Calculated properties

| Formula | Symmetry | Case | Functional | Result |
|---|---|---|---|---|
| Ru-Cu-Al compound RuCuAl12 | Amm2 | pressurized to 10 GPa | PBEsol | longest Ru–neighbour distance in the first coordination sphere 2.587 Å; relative change in volume ΔV/V0 -7.980 % |
| tungsten ruthenium oxide WRuO4 | Cmmm | - | PBEsol | longest Ru–neighbour distance in the first coordination sphere 2.013 Å |
| Ru-Mo compound Ru11Mo | Pmm2 | - | PBE | longest Ru–neighbour distance in the first coordination sphere 2.758 Å |
| OsRuB4 | Pmm2 | -1% biaxial strain in the (001) plane | PBEsol | longest Ru–neighbour distance in the first coordination sphere 2.272 Å; out-of-plane strain normal to (001) 0.391 % |